{"compound": "zinc-blende gallium(III) arsenide", "system": "O-Si pair (OAs–SiGa), charge +1, spin 1/2, about C1 symmetry, nucleus: As with 4 Ga at 2.44 to 2.46 Å, 2.46 Å from the atom with the most spin", "method": "HSE", "remark": "this charge is never the stable one; the isotropic part lacks core polarization; in a test radical the isotropic part was over 25% off the all-electron value", "smallest-magnitude principal value of the ⁷⁵As hyperfine tensor [MHz]": 64.8, "arsenic-75 hyperfine tensor eigenvalue with the middle absolute value [MHz]": 69.4, "principal HFCC A(⁷⁵As), greatest in magnitude [MHz]": 116}